Q: What does r²SCAN+rVV10 give for the etch step (*C)3Si• + CF3I(g) → (*C)3SiI + CF3(g) (the dangling bond taking I from CF3I) on H/4H-SiC(0001) at a coverage of one H on every surface Si site (computational cell spanning 0.98 nm² in the surface plane) (remark: on the hexagonally stacked one of this polytype's two terraces)?
A: The E_HOMO − E_vac of the slab before reaction is -5.38 eV, the lowest unoccupied level of the slab relative to the vacuum level before reaction is -3.63 eV, the highest occupied orbital energy ε_HOMO of the slab relative to E_vac (post-step, any volatile product removed) is -6.25 eV and the lowest unoccupied eigenvalue of the reacted slab, referenced to the vacuum level, with no gas-phase products present is -3.43 eV.

Task: estimate the rev-vdW-DF2 result for the surface reaction Al(C2H5)3Br* + ZrBr3* → Al(C2H5)2Br* + Zr(C2H5)Br3* on Al-terminated D0_23-ZrAl3(110) (remark: this method missed its lab check).
Answer: transition-state energy relative to the separately adsorbed reactants 0.34 eV

Task: estimate the r2SCAN meta-GGA result for an In atom (neighbours O at 2.08, 2.21, 2.25, 2.26 and 2.53 Å; nearest metal Zn at 2.81 Å; 1.16 Å from the defect) with the most spin in its sphere at an O vacancy with one H 2.8 Å away (charge 0; as H on metal; the missing O was bonded to 2 In, 1 Ga and 1 Zn; the metals nearest to the vacant site are In at 1.2 Å, Zn at 1.9 Å, Ga at 2.5 Å, In at 3.2 Å and Zn at 3.4 Å) in amorphous In-Ga-Zn-O (In:Ga:Zn = 1:3:6) (remark: not checked against measurements; a learned potential made the glass; it may ionize in a larger cell; this method's Ga and In couplings were 30 to 70% too small in two measured radicals; the isotropic part lacks core polarization; this form is never the stable one in HSE06).
Answer: isotropic hyperfine constant A_iso of ¹¹⁵In 4137 MHz, smallest-magnitude eigenvalue of the In-115 hyperfine matrix 4073 MHz, principal value of A(¹¹⁵In) with the second-largest magnitude 4074 MHz and ¹¹⁵In hyperfine coupling tensor principal component (largest in magnitude) 4265 MHz

Task: estimate the r²SCAN+rVV10 result for the etch step (*N)2(*NH)Si(NH2) + HCl(g) + H2O(g) → (*N)2(*NH)SiCl + H2O(g) + NH3(g) (HCl replacing NH2, with H2O as the proton's relay) on (0001) surface of β-Si3N4 with 6.0 NH2 nm⁻² and 6.0 NH nm⁻² (simulation cell with a 1.50 nm² cross-section parallel to the surface) (remark: this method missed its lab check on barriers; a higher saddle may lie on the way; the saddle covers only a later part of the step).
Answer: activation energy E_a, referenced to the adsorbed state 2.07 eV and TS energy relative to separated reactants 0.30 eV

Task: estimate the HSE06 on r²SCAN geometries result for a Zn atom (bonded to 5 O; 3.85 Å from the defect) at an O vacancy holding one H (charge +1; as H on metal; the missing O was bonded to 4 In; nearest metals In at 1.9 Å, In at 2.1 Å, In at 2.4 Å, In at 2.6 Å and In at 3.3 Å) in amorphous In-Zn oxide (In:Zn = 2:1) (remark: such values missed their lab check; a learned potential made the glass; the sign means little, as η is near 1).
Answer: ⁶⁷Zn quadrupole coupling C_Q (eQV_zz/h) 18.9 MHz

Task: estimate the HSE06-D3(BJ)//r²SCAN+rVV10 result for the reaction O-SiMe2(OMe)* + O3 → O-SiMe(OMe)(OOOMe)* (oxidant's insertion; following O-H* + SiMe2(OMe)2 → O-SiMe2(OMe)* + MeOH; the grafted Si is bonded to one O of the surface) on α-cristobalite SiO2(101) surface with a single-silanol density of 4.9 nm⁻² (cell cross-section 1.63 nm² parallel to the surface) (remark: not checked against measurements).
Answer: E_ads of the unreacted molecule (negative = bound) -0.23 eV and reaction energy ΔE, separated reactants → product -2.99 eV

Task: estimate the HSE06 hybrid DFT result for F on O's site next to Ti on Hf's site in HfO2 (Pca21) (charge -1, spin 1, on the O site with 3 Hf at a mean 2.10 Å, about C1 symmetry, nucleus: F with 1 Ti at 2.20 Å, 2 Hf at 2.20 to 2.23 Å and 1 O at 2.45 Å, part of the defect, 2.2 Å from the atom with the most spin) (remark: the electron may be partly the host's own; in a test radical the isotropic part was over 25% off the all-electron value).
Answer: smallest-magnitude principal value of the ¹⁹F hyperfine tensor 2.46 MHz, ¹⁹F principal hyperfine coupling constant (intermediate in magnitude) -2.67 MHz, ¹⁹F hyperfine A-tensor eigenvalue with the largest absolute value -9.57 MHz and core-polarization contribution to the isotropic ¹⁹F hyperfine constant -2.52 MHz

Task: estimate the rev-vdW-DF2//r²SCAN+rVV10 result for the removal of one surface atom as SiF4(g) on Si(100)-(2×1), with one H on each dimer atom, after adsorbing 5.1 HF per nm² (1.18 nm² cell) (remark: not checked against measurements; a rebuilt layer, which a real surface needn't reach; an upper bound).
Answer: ΔE_removal at the most favorable site found, with any ligands drawn from the surface 2.52 eV

Q: What does PBEsol ΔSCF on r²SCAN+rVV10 geometries give for a C atom (in C9H17N2Zr; bonded to 3 H and N; C-N 1.45 Å; one of 2 alike) of the adsorbed product of the step O-H* + ZrCp(NMe2)3 → O-Zr(C5H5)(NMe2)2* + HNMe2 on hydroxylated monoclinic ZrO2(001) surface (7.5 bridging OH/nm²) (0.93 nm⁻² coverage) (remark: its lab check passed, but had no case like this; the product may have lower forms)?
A: The E_B(C 1s) (adsorbate-free surface E_vac = 0, calibrated to one experimental line) is 289.75 eV.

Q: What does r²SCAN+rVV10//rev-vdW-DF2 give for surface Al(CH3)3 splitting into Al(CH3)2 and CH3, all adsorbed, on Al/Rh-terminated RhAl(110) precovered with 3.0 PF3 per nm² (1.01 nm² of surface per periodic cell) (remark: the same calculation in rev-vdW-DF2 missed its lab check on clean surfaces' barriers)?
A: The reverse reaction barrier with respect to separately adsorbed products is 0.46 eV and the transition-state energy referenced to the vapor-phase reactant is -1.52 eV.

Task: estimate the r²SCAN ΔSCF result for a Ta(W)-H(i) pair in 2H-WSe2 (2H polytype, at the measured lattice, charge 0, atom: Ta with 1 H at 1.98 Å, 6 Se at 2.55 to 2.59 Å and 2 W at 3.27 Å, part of the defect) (remark: such values missed their lab check, which had only other elements; the frozen core may make Ta's shifts 10 to 20% too large).
Answer: ΔE_B(Ta 4f) relative to Ta_W (q = -1) 0.68 eV, initial-state component of the Ta 4f XPS chemical shift, referenced to tantalum substituting for tungsten in the -1 charge state 0.64 eV and Ta 4f XPS shift due to final-state effects (referenced to tantalum substituting for tungsten in the -1 charge state) 0.04 eV

Q: What does RPBE//r²SCAN+rVV10 give for the reaction ScI2* + F* + HI(g) → ScI3* + HF(g) at a top Sc atom (originally bonded to 6 F) on ScF3(100) at its sixfold site (1.62 nm² cell) (remark: not checked against measurements; a state may be metastable)?
A: The ligand-uptake reaction energy is 1.66 eV.

Q: What does r²SCAN ΔSCF on HSE06 geometries give for an added O atom (bonded to 1 H at 0.96 Å and 1 Si at 1.64 Å with an angle of 119°; 0.4 Å into the amorphous SiO2 from the Si0.75Ge0.25/SiO2 interface at the channel's upper face) at a Si dangling bond (backed by one Ge, one O and one Si) with added OH (charge 0; 0.2 Å into the amorphous SiO2 from the Si0.75Ge0.25/SiO2 interface at the channel's upper face) in a stack of HfO2/SiO2 on (001) Si0.75Ge0.25 coherently strained to silicon (remark: atoms' shifts narrowly missed their lab check; one small model of the interface; the alloy is an ordered stand-in)?
A: The O 1s core-level shift relative to the mean binding energy inside the defect-free amorphous SiO2 on the channel's upper face is -0.52 eV.

Task: estimate the LAK ΔSCF on r²SCAN geometries result for an Al atom (bonded to 5 O at 1.82 to 2.11 Å and 1 N at 2.00 Å; bonded to the added O; 2.0 Å into the amorphous Al2O3 from the electrode's outer plane) at interstitial O (1.9 Å into the amorphous Al2O3 from the electrode's outer plane) in a stack of TiN(001)–amorphous Al2O3–TiN(001) junction (remark: atoms' shifts narrowly missed their lab check; one small model of the interface; the stack has a lower, rebuilt form; includes a wider rearrangement of the stack; the shift's zero is unsure by a few tenths of an eV; the frozen core made Al's shifts 12% off in test molecules).
Answer: ΔBE(Al 2p) vs. the defect-free a-Al2O3 average at 3–5.5 Å from the metal -0.76 eV

Task: estimate the RPBE//rev-vdW-DF2 result for the elementary step AlCl3* → AlCl2* + Cl* on IrAl(110) (Al/Ir termination, F precoverage 9.8 nm⁻²) (1.02 nm² of surface per periodic cell) (remark: the layer has a lower arrangement that the search missed; the surface itself rearranges; counts from the reactant's rearranged layer; the search may have missed a lower arrangement of the layer; may include a further rebuilding of the surface; any barrier to entering the layer is left out).
Answer: transition-state energy referenced to the vapor-phase reactant -0.79 eV

Task: estimate the DFT (PBEsol) result for ScN (scandium nitride) (No. 225) (fully relaxed (110)[1-10] shear deformation) (remark: past the first instability in r2SCAN).
Answer: shear stress (true) at 28% applied shear strain 23.8 GPa and shear stress (true) at 31.5% applied shear strain 23.2 GPa

Task: estimate the PBEsol on r²SCAN geometries result for K_W substitutional defect in amorphous W50Si20N30 (unweighted average over sites) (remark: not checked against measurements; a learned potential made the glass; some hops differ from the host atom's; only 1 site gave a value; sites were chosen for an easy hop of the host's atom).
Answer: binding energy to a neighboring W vacancy (positive = attractive) 0.88 eV

Q: What does optB88-vdW//rev-vdW-DF2 give for adsorbed CH3CCHC(CH3)O on θ-CuAl2(101) with mixed Al/Cu termination (remark: the same calculation in rev-vdW-DF2 missed its lab check; the surface itself rearranges)?
A: The ΔE_form with CH4, H2O and H2 gases as the energy reference is 4.01 eV.

Task: estimate the r2SCAN meta-GGA result for a Ga atom (bonded to 5 O; 3.46 Å from the defect) at an O vacancy holding one H (charge +1; as H on metal; the missing O was bonded to 2 In and 2 Ga; nearest metals Ga at 1.8 Å, In at 2.2 Å, Ga at 2.3 Å, In at 2.4 Å and Ga at 3.4 Å) in amorphous In-Ga-O with In:Ga = 2:1 (remark: such values missed their lab check; a learned potential made the glass; the structure isn't a minimum in HSE06).
Answer: C_Q(⁷¹Ga) -15.5 MHz and η_Q 0.34

Q: What does rev-vdW-DF2 give for the reaction CCHCHCHCHC* → 2 CHCHC* on Si/Ti-terminated C54-TiSi2(131) (axes a < b < c)?
A: The C–C distance at the transition state (breaking bond) is 2.02 Å, the TS imaginary mode frequency with a frozen slab (absolute value) is 332 cm^-1, the q_Bader(ads) at the TS is -4.00 e and the ZPVE correction to the forward barrier height is -0.11 eV.

Task: estimate the LDA on r²SCAN+rVV10 geometries result for a shorted capacitor of polar (Pca21) ZrO2 (001) between Mo-ended MoN(0001) electrodes (8 cation planes thick, NiAs-type MoN strained to fit the film, abrupt single-domain model, polarization counted from cubic fluorite) (remark: not checked against measurements; the electrode is strained by up to 7.6%).
Answer: out-of-plane electric field in the film (negative when opposite to the polarization) 5.0 MV/cm

Task: estimate the r²SCAN+rVV10 result for Sn-substituted ZnO in the rocksalt structure (cation-site occupancy: 2.08% Sn, 2.08% compensating vacancies) (unstressed, disorder represented by a single Zn46SnO48 quasirandom cell) (remark: not checked against measurements).
Answer: lattice parameter a 4.261 Å

Q: What does rev-vdW-DF2 give for (CH3)2NNH2 on Cl/Rh(111) at an Cl precoverage of 6.0 atoms/nm² (1.01 nm² of surface per periodic cell)?
A: The shortest N-Rh distance (adsorbate N, surface Rh) is 2.11 Å, the C–N bond length in the adsorbate is 1.48 Å and the intra-adsorbate N–N bond length is 1.47 Å.

Q: What does r2SCAN meta-GGA give for a Ga atom (neighbours O at 1.81, 1.82, 1.89 and 1.93 Å; nearest metal Ga at 2.79 Å; 2.06 Å from the defect) at an O vacancy (charge +2; the missing O was bonded to 3 Ga; nearest metals Ga at 1.7 Å, Ga at 2.1 Å, Ga at 2.2 Å, Ga at 2.5 Å and Ga at 3.3 Å) in amorphous In-Ga-O with In:Ga = 1:5 (remark: not checked against measurements; a learned potential made the glass; without the cell's charged background, about 0.2 eV higher per unit of positive charge; with the core hole its sign may differ)?
A: The initial-state ΔBE(Ga 1s) vs. the Ga mean in the defect-free film is 0.44 eV and the ΔE_B(Ga 1s, initial state) with respect to the same site in the defect-free cell is 0.50 eV.

Q: What does rev-vdW-DF2 give for surface-bound HCl on aluminum-terminated Ni2Al3(10-11) (remark: this method missed its lab check; some starts fell apart, so it may be short-lived)?
A: The surface binding energy of the adsorbate, E_b (negative if bound) is -0.28 eV.

Task: estimate the LAK on r²SCAN geometries result for an O atom (bonded to 1 In and 2 Ga; 3.38 Å from the defect) at an O vacancy holding two H (charge +2; as one H on metal and a hydroxyl; the missing O was bonded to 2 In and 2 Ga; nearest metals Ga at 1.9 Å, Ga at 2.4 Å, In at 2.5 Å, In at 3.0 Å and In at 3.4 Å) in amorphous In-Ga-Zn oxide (In:Ga:Zn = 2:3:1) (remark: such values missed their lab check; a learned potential made the glass).
Answer: ¹⁷O C_Q 4.83 MHz

Q: What does DD-PBE0 on HSE06 geometries give for vanadium (V, which isn't a vacancy) on Al's site in wurtzite AlN (P63mc) (charge -1, spin 3/2, about C1 symmetry, nucleus: Al with 4 N at 1.83 to 1.91 Å, 3.11 Å from the atom with the most spin)?
A: The aluminum-27 nuclear quadrupole coupling eQV_zz/h is -5.33 MHz and the spin density integrated over the atom's Voronoi cell is 0.029 electrons.

Task: estimate the PBEsol (partly with r²SCAN force constants) + T-matrix and Boltzmann transport result for a Na(i) center in MgO (magnesium oxide) (+1 charge state, 1 × 10²⁰ defects per cm³, excluding phonon scattering by free carriers) (remark: the same calculation in r2SCAN missed its lab check on dopants that give free carriers; the defect's scattering is probably a little low).
Answer: average phonon-defect scattering rate at 2 THz due to force-constant changes only 1300 ns⁻¹, average phonon-defect scattering rate at 3 THz due to force-constant changes only 390 ns⁻¹, average phonon-defect scattering rate at 4 THz due to force-constant changes only 450 ns⁻¹, average phonon-defect scattering rate at 6 THz due to force-constant changes only 300 ns⁻¹, average phonon-defect scattering rate at 8 THz due to force-constant changes only 170 ns⁻¹ and average phonon-defect scattering rate at 12 THz due to force-constant changes only 300 ns⁻¹

Q: What does DFT-LDA give for an antiparallel bilayer of MgCl2 on PtSe2 sliding from AbC AcB to AbC BaC stacking (sites lettered from the bottom, anions in capitals, strained to a common lattice) (remark: not checked against measurements; the LDA lacks long-range dispersion)?
A: The E_b (AbC BaC stacking) is 7.63 meV/Å^2.

Task: estimate the HSE06 ΔSCF on r²SCAN geometries result for a Ga atom (neighbours O at 1.82, 1.82, 1.84 and 1.89 Å; nearest metal Ga at 3.03 Å) in amorphous Ga-Zn oxide (Ga:Zn = 1:1) (defect-free, quenched sample 5) (remark: not checked against measurements; a learned potential made the glass).
Answer: Ga 2p core-level binding energy shift relative to the Ga average in the defect-free film 0.07 eV

Q: What does RPBE//r²SCAN+rVV10 give for the reaction HBr(g) → Br(surface) + 1/2 H2(g) on initially bare Ir(100), after adsorbing 3.4 Br per nm² (1.18 nm² cell) (remark: r2SCAN+rVV10 missed its lab check)?
A: The integral reaction energy at this coverage, averaged from zero coverage is -1.01 eV.

Q: What does ωB97M-V//ωB97X-D3(BJ) give for the gas-phase reaction Hf(MeCp)2(CH3)2 + Si(O)(OSiH3)2 → Hf(OSi(OSiH3)2(cyclo[C(CH3)CHCHCHCH]))(MeCp)(CH3)2 (second reactant: a molecular model of a silanone, which is an Si=O; surface modeled: silica)?
A: The transmission coefficient κ (Eckart tunneling, highest TS, 100 °C) is 1, the transmission coefficient κ (Eckart tunneling, highest TS, 200 °C) is 1, the transmission coefficient κ (Eckart tunneling, highest TS, 300 °C) is 1 and the transmission coefficient κ (Eckart tunneling, highest TS, 400 °C) is 1.